orthorhombic MgCdZn2S4 in #38 (+2.4% biaxial strain in the (010) plane) was studied in PET-OMat-S (machine-learned potential), where its cell volume per atom equals 23 Å3/atom.